Computed values

Calculations on tetragonal Co-In compound CoIn$_{2}$ (No. 123) with r²SCAN yield a magnitude of the In quadrupole coupling constant of 418 MHz and a highest nuclear quadrupole resonance frequency of indium of 67.7 MHz.
With r²SCAN, we obtain for tetragonal Sc-Pt-Ga compound ScPt$_{9}$Ga$_{2}$ (No. 123) a lightness in the CIE L*a*b* color space of 82, a CIE 1976 a* coordinate of -3, a CIELAB yellow-blue coordinate b* of -4 and a metric chroma C*$_{ab}$ of 5.
With r2SCAN+rVV10, we obtain for CaMgAsCl (R-3m) a nearest-neighbour Mg–As distance of 2.62 Å and a nearest-neighbour Ca–Cl distance of 2.77 Å.
Calculations on trigonal Ba-Sn-Bi compound Ba$_{3}$Sn$_{8}$Bi (No. 156) with r²SCAN yield a calculated band gap including spin-orbit coupling of 0.00 eV.
Calculations on KCeInSe3 (P21/m) with r2SCAN+rVV10 yield an average net Bader charge per K atom of 0.82 e, an average net Bader charge per Ce atom of 1.82 e, an average net Bader charge per In atom of 0.61 e and an average net Bader charge per Se atom of -1.09 e.
With r²SCAN, we obtain for SrMgAu10 (Pmmm) a DOS at the Fermi level of 0.27 per eV per atom.
With r²SCAN, we obtain for orthorhombic V-Mn-Ga compound V$_{2}$Mn$_{3}$Ga$_{3}$ (No. 71) a reflectance (λ = 450 nm) of 54 %, a reflectance (λ = 550 nm) of 54 %, a reflectance (λ = 633 nm) of 53 % and a reflectance (λ = 650 nm) of 53 %.
Calculations on orthorhombic Ba-Ga-Sn compound Ba$_{3}$Ga$_{2}$Sn$_{2}$ (No. 71) with r²SCAN yield a formation enthalpy of -0.7 eV atom⁻¹.